Simulation summary

| Crystal | Space group | System | Method | Result |
|---|---|---|---|---|
| CaCo₄P₂ | P4₂/mnm, tetragonal | - | r²SCAN | cell parameter a 7.032 Å; lattice parameter c 3.470 Å |
| SnGe₅ | P3m1, trigonal | neutral antisite Ge on the Sn sublattice (site 1 of 2), Sn-rich case, periodic cell with 48 atoms | SevenNet-0 (machine-learned potential) | E_form -0.14 eV |